Computed values

Within hybrid DFT (HSE06), interstitial C near the interface of amorphous Al2O3 on amorphous InGaZn4O7 (1.8 Å into the amorphous InGaZn4O7 from interface 1, bonded to 3 O at charge +4, bonded to 1 O + 2 Zn at charge 0) (remark: one site in one model; one charge is only metastable; the glass itself may hold the carrier; a lower electronic state wasn't relaxed; this method missed its lab check) is found to have a (+1/0) charge transition level above the a-InGaZn4O7 VBM of 2.83 eV, an E_C − E_t (+1/0, a-InGaZn4O7) of -0.36 eV, a (+1/0) charge transition level above the a-Al2O3 VBM of 2.63 eV and an E_C − E_t (+1/0, a-Al2O3) of 2.81 eV.
Within HISS, La on Hf's site near the interface of amorphous HfO2 on amorphous InGaZn4O7 (0.8 Å into the amorphous HfO2 from interface 1, at a site bonded to 5 O) (remark: one site in one model; a metastable level in HSE06; the same calculation in HSE06 missed its lab check) is found to have a (0/-1) charge transition level above the a-InGaZn4O7 VBM of 1.55 eV.